| Formula | Space group | Method | net magnetization [μB per atom] |
|---|---|---|---|
| SnCr$_{3}$Cu$_{2}$S$_{8}$ | #166 | r2SCAN | 0.00 |
| Ba5PN5 | C2/m | r2SCAN | 0.00 |